First-principles data

We ran r2SCAN meta-GGA on olivine-type Mg$_2$SnS$_4$ (at 600 K) and found that its median mean free path of heat carriers is 15 nm, its median v$_g$ (heat carriers) is 2.7 km s⁻¹ and its median relaxation time of heat-carrying phonons is 5.4 ps.
We ran r2SCAN+rVV10 on magnesium zinc selenide (MgZnSe$_2$) (Cm, monoclinic) (at 300 K) and found that its median mean free path of heat carriers is 120 nm, its median v$_g$ (heat carriers) is 2.3 km s⁻¹ and its median relaxation time of heat-carrying phonons is 49 ps.
When cesium copper sulfide (CsCuS$_4$) (P2$_1$2$_1$2$_1$, orthorhombic) (at 300 K) is calculated with r2SCAN+rVV10, the median mean free path of heat carriers is 8.8 nm, the median v$_g$ (heat carriers) is 1.4 km s⁻¹ and the median relaxation time of heat-carrying phonons is 6.8 ps.
We ran r2SCAN meta-GGA on magnesium scandium chromium sulfide (Mg$_2$ScCr$_3$S$_8$) (R-3m, rhombohedral) (at 300 K) and found that its median mean free path of heat carriers is 150 nm, its median v$_g$ (heat carriers) is 3.3 km s⁻¹ and its median relaxation time of heat-carrying phonons is 36 ps.